DFT results

Task: estimate the MACE-MPA-0 (machine-learned potential) result for AgBi2Sb (Pmmm, no. 47).
Answer: formation energy per atom 0.14 eV atom⁻¹

Q: What does r²SCAN give for LaAg2Ga2 (I4/mmm)?
A: The formation energy per atom is -0.47 eV atom⁻¹.

Task: estimate the r²SCAN-L result for Ga4Al3PAs6 (R3m, no. 160) (remark: doubtful: it includes the strain energy of another functional's geometry).
Answer: formation energy per atom -0.51 eV atom⁻¹

Task: estimate the r²SCAN result for Ru2VO6 (Cmmm, no. 65).
Answer: formation energy per atom -1.64 eV atom⁻¹